crystal; symmetry; case; method; remark; electron affinity [eV]
AgCdInSe3; Cm; (010) surface, ending in AgCdInSe3 over AgCdInSe3, from the bulk band edges; r2SCAN+rVV10; -; 5.22
fergusonite lanthanum niobate; -; (0 1 0)-oriented surface, top layer 2 O, then La, from the bulk band edges; HSE06; -; 2.51
LuNb6Cl18 (lutetium niobium chloride); #148; (10-14)-oriented surface, top layer Cl, then Cl, Cl, Cl, Nb and Cl, from the bulk band edges; r2SCAN+rVV10; -; 5.58
LiLa2HO3; #71; (0 1 1)-oriented surface, top layer LiH, then O, from the bulk band edges; r2SCAN; -; 2.90
Cu2CdSnTe3Se; #8; (0 0 1)-oriented surface, top layer a half-occupied layer of Cu, then TeSe, from the bulk band edges; r2SCAN+rVV10; -; 4.73
AgAuCl4; C2/c; (100) surface, ending in Cl over Cl and AgAu, from the bulk band edges; r2SCAN+rVV10; -; 6.22
BaTm2S4 (barium thulium sulfide); #62; (1 0 1)-oriented surface, top layer S, then Tm, from the bulk band edges; HSE06; 4f levels left out; 3.81
stannite copper manganese tin selenide; #121; (0 0 1)-oriented surface, top layer a half-occupied layer of Cu, then 2 Se, pattern: 2 of 2 that end so, from the bulk band edges; HSE06; -; 4.53